First-principles data

1. aqueous conversion of [Ga(C5H7O2)(OH)(H2O)3]⁺ (octahedral, singlet, ligand bound by 2 carbonyl O) to [Ga(C5H7O2)(OH)(H2O)2]⁺ (trigonal bipyramidal, singlet, ligand bound by 2 carbonyl O), balanced by liquid water; ligand, in any protonation state: acetylacetonate: LC-ωPBE-D3(BJ)/SMD//B3LYP-D4 with no outer waters (remark: not checked against measurements) standard Gibbs energy change at 25 °C 6.9 kJ/mol
2. aqueous conversion of [RuO3(OH)2]²⁻ (trigonal bipyramidal, triplet) to [RuO3(OH)2]²⁻ (trigonal bipyramidal, singlet): PBE0-D3(BJ)/SMD//B3LYP-D4 with no outer waters (remark: not checked against measurements) standard Gibbs energy change at 25 °C 65.5 kJ/mol
3. the aqueous conversion of [Mn(C2H7NO)(H2O)4]²⁺ (octahedral, sextet, ligand bound by 1 alcohol OH and 1 amine N, protonated at coordinated alcohol O) to [Mn(C2H7NO)(H2O)3]²⁺ (trigonal bipyramidal, sextet, ligand bound by 1 alcohol OH and 1 amine N, protonated at coordinated alcohol O), balanced by liquid water; ligand, in any protonation state: ethanolamine: PBE0-D3(BJ)/SMD//B3LYP-D4 with no outer waters (remark: not checked against measurements) standard Gibbs energy change at 25 °C 11.6 kJ/mol
4. the aqueous conversion of [Hf(C2O4)(H2O)6]²⁺ (square antiprismatic, singlet, ligand bound by 2 carboxyl O) to [Hf(C2O4)(H2O)5]²⁺ (capped trigonal prismatic, singlet, ligand bound by 2 carboxyl O), balanced by liquid water; ligand, in any protonation state: oxalate: r2SCAN-D4/SMD//B3LYP-D4 with no outer waters (remark: not checked against measurements) standard Gibbs energy change at 25 °C 12.5 kJ/mol
5. the aqueous conversion of [Ru(C2O4)(H2O)4] (octahedral, singlet, ligand bound by 2 carboxyl O) to [Ru(C2O4)(H2O)5] (octahedral, singlet, ligand bound by 1 carboxyl O), balanced by liquid water; ligand, in any protonation state: oxalate: PBE0-D3(BJ)/SMD//B3LYP-D4 with no outer waters (remark: not checked against measurements) standard Gibbs energy change at 25 °C 32.2 kJ/mol
6. the aqueous conversion of [Cr(H2O)6]²⁺ (octahedral, quintet) to [Cr(H2O)4]²⁺ (square planar, quintet), balanced by liquid water: r2SCAN-D4/SMD//B3LYP-D4 with no outer waters (remark: not checked against measurements) standard Gibbs energy change at 25 °C 15.7 kJ/mol
7. aqueous conversion of [Ag(H2O)5]⁺ (trigonal bipyramidal, singlet) to [Ag(H2O)2]⁺ (linear, singlet), balanced by liquid water: r2SCAN-D4/SMD//B3LYP-D4 with no outer waters (remark: not checked against measurements; a structure keeps a stray imaginary mode) standard Gibbs energy change at 25 °C 3.2 kJ/mol
8. aqueous conversion of [In(C2H7O7P2)(H2O)4]²⁺ (octahedral, singlet, ligand bound by 2 phosphoryl O, protonated at alcohol O and phosphoryl O ×3) to [In(C2H7O7P2)(H2O)5]²⁺ (octahedral, singlet, ligand bound by 1 phosphoryl O, protonated at alcohol O and phosphoryl O ×3), balanced by liquid water; ligand, in any protonation state: 1-hydroxyethane-1,1-diphosphonate: PBE0-D3(BJ)/SMD//B3LYP-D4 with no outer waters (remark: not checked against measurements) standard Gibbs energy change at 25 °C 5.8 kJ/mol
9. the aqueous conversion of [Zn(C6H5O2)(H2O)4]⁺ (octahedral, singlet, ligand bound by 1 phenolic O and 1 phenolic OH, protonated at coordinated phenolic O) to [Zn(C6H5O2)(H2O)5]⁺ (octahedral, singlet, ligand bound by 1 phenolic O, protonated at phenolic O), balanced by liquid water; ligand, in any protonation state: catecholate: LC-ωPBE-D3(BJ)/SMD//B3LYP-D4 with no outer waters (remark: not checked against measurements) standard Gibbs energy change at 25 °C 18.0 kJ/mol
10. the aqueous conversion of [Cu(SO4)2(H2O)4]²⁻ (octahedral, doublet, ligand bound by 2 sulfuryl O) to [Cu(SO4)2(H2O)3]²⁻ (square pyramidal, doublet, ligand bound by 2 sulfuryl O), balanced by liquid water; ligand, in any protonation state: sulfate: PBE0-D3(BJ)/SMD//B3LYP-D4 with no outer waters (remark: not checked against measurements) standard Gibbs energy change at 25 °C -8.4 kJ/mol
11. aqueous conversion of [MoCl2(OH)3(H2O)]⁻ (distorted octahedral, triplet) to [MoCl2(OH)3]⁻ (trigonal bipyramidal, triplet), balanced by liquid water: ωB97M-V/SMD//B3LYP-D4 with no outer waters (remark: not checked against measurements) standard Gibbs energy change at 25 °C -8.9 kJ/mol
12. aqueous conversion of [Zn(C2H3N3)(H2O)5]²⁺ (octahedral, singlet, ligand bound by 1 ring N, protonated at ring N) to [Zn(C2H3N3)(H2O)4]²⁺ (trigonal bipyramidal, singlet, ligand bound by 1 ring N, protonated at ring N), balanced by liquid water; ligand, in any protonation state: 1,2,3-triazole: PBE0-D3(BJ)/SMD//B3LYP-D4 with no outer waters (remark: not checked against measurements) standard Gibbs energy change at 25 °C 6.3 kJ/mol